DFT results

Task: estimate the DFT (LDA) result for a (001)-oriented surface of thallium(I) chloride (TlCl) in Fm-3m, No. 225 (9.5 Å film) (remark: doubtful: it includes the strain energy of another functional's geometry).
Answer: E_surf 0.2 J m-2